{"formula": "HfO2", "sg": "Pca21", "case": "Sr_Hf-Zr_Hf", "xc": "r2SCAN", "metastable trap level Et − Ev (0/−1) [eV]": 0.33, "metastable trap level Et − Ev (−1/−2) [eV]": 0.41}